Compound	Space group	Case	experimental value	Method	Remark	Result
Mg₂LaTe₃F	P-6m2	-	-	PET-MAD-S 1.6 (machine-learned potential)	without LO-TO splitting	highest-frequency Γ mode without LO–TO splitting 279 cm^-1
B1 PbS	-	(001) biaxial strain, ε = -1.5%	unstrained PbS (Fm-3m): band gap = 0.41 eV (bulk)	GW (G0W0@PBE)	-	computed E_gap 0.71 eV
Mo6GaAs	Pm-3	-	-	AM05	doubtful: it includes the strain energy of another functional's geometry	ΔE_f -0.13 eV per atom
PbSiP2	P3m1	-1.5% biaxial strain in the (0001) plane	-	optB88-vdW	-	DOS within ~0.2 eV of E_F 0.094 states/eV per atom